We ran r2SCAN on r2SCAN+rVV10 geometries on a surface Hf atom (bonded to 5 O and F, and to F of the adsorbate; 3.2 Å below the adsorbate-free surface's top heavy atom) beside reacted F2 (split into 2 × F (on Hf)) on am-HfO2 with a surface F concentration of 6.7 at./nm² (coverage 0.84 per nm²) (remark: one small patch, and a learned potential made the glass; the surface is metastable, as it has a lower form; other products may be lower) and found that its Bader effective charge of hafnium in the ground state is 2.70 e and its net Bader charge of the core-ionized hafnium atom, core-hole charge included is 2.87 e.